Calculated properties

SrLaGaGe (space group Amm2)
functional: DFT (r2SCAN)
elastic constant (C11): 99.0 GPa
elastic constant (C12): 28.2 GPa
elastic constant (C13): 24.1 GPa
elastic constant (C22): 92.6 GPa
elastic constant (C23): 30.0 GPa
elastic constant (C33): 81.2 GPa

Ca₂Pd₃Ga₄Al (space group P-4m2)
functional: DFT (r2SCAN)
formation energy: -0.68 eV/atom

Sc₂ZrIr (space group Pnma)
functional: DFT (r2SCAN)
mean Bader charge (Sc): 1.37 e
mean Bader charge (Zr): 0.52 e
mean Bader charge (Ir): -3.25 e

Sc₆Ni₁₆Ga₇ (space group Fm-3m)
functional: DFT (r2SCAN)
interband ε2 (3 eV): 13
interband ε2 (5 eV): 6.4

Ac₃Be₂CrO₈ (space group P-3m1)
functional: r²SCAN+U
hole mass (in the ab plane): 7.0 m_e
hole mass (along c): 41 m_e

BaY₂TiN₄ (space group Cmcm)
functional: DFT (r2SCAN)
electrons per atom (filled shells, N 2p): 4.3
band centre from the valence band top (filled shells, N 2p): -1.70 eV

Ba₂SnSbO₆ (space group Fm-3m)
functional: DFT (r2SCAN)
mean interband ε2 from 800 to 2500 nm: 1.3

chalcopyrite-type LiPN₂
functional: r²SCAN shifted to the HSE06 gap
refractive index at long wavelengths: 1.97
electronic permittivity: 3.87
refractive index at 589 nm: 2.00
birefringence at long wavelengths: 0.015
birefringence at 589 nm: 0.018
Abbe number: 50

Ag₂HfBr₆ (space group R-3)
functional: r²SCAN+rVV10
formation energy: -1.06 eV/atom

NbPd₂Al₃ (space group P4/mmm)
functional: DFT (r2SCAN)
resistivity times mean free path along worst axis: 15.1 ×10⁻¹⁶ Ω m²

ZrTi₂Te (space group Cmcm)
functional: DFT (r2SCAN)
states at the Fermi level per eV per atom of its element (Zr 4d): 1.00
states at the Fermi level per eV per atom of its element (Ti 3d): 0.56
states at the Fermi level per eV per atom of its element (Te 5s): 0.011
states at the Fermi level per eV per atom of its element (Te 5p): 0.073

PdIrBr₆ (space group C2/m)
functional: hybrid DFT (HSE06)
computed least direct gap: 0.49 eV

C₁₆H₂₄O₆ (space group P-1)
functional: r²SCAN+rVV10 shifted to the HSE06 gap
refractive index at 589 nm (at 56° from a): 1.53
refractive index at 589 nm (at 37° from b): 1.67
refractive index at 589 nm (at 48° from c): 1.82

Ca₂CoRh₂Ir₂B₄ (space group Fmmm)
functional: DFT (r2SCAN)
colour CIELAB (L*): 77
colour CIELAB (a*): 0.00
colour CIELAB (b*): 6
colour CIELAB (C*): 6

Sr2MnO3Cl (space group P4/nmm)
functional: r²SCAN+U
electrons per atom (filled shells, Mn 3d): 5.0
band centre from the Fermi level (filled shells, Mn 3d): -3.97 eV
electrons per atom (filled shells, O 2p): 5.2
band centre from the Fermi level (filled shells, O 2p): -3.03 eV
electrons per atom (filled shells, Cl 3p): 5.7
band centre from the Fermi level (filled shells, Cl 3p): -3.98 eV

BaTcH₉ (space group P6₃/mmc)
functional: r²SCAN shifted to the HSE06 gap
onset of direct absorption at 1 per μm: 4.94 eV
computed onset above band gap: 0.44 eV
onset of direct absorption at 10 per μm: 5.46 eV
direct absorption at 589 nm: 0.00 per μm
efficiency of an ideal solar cell 0.5 μm thick by direct absorption: 0.0 %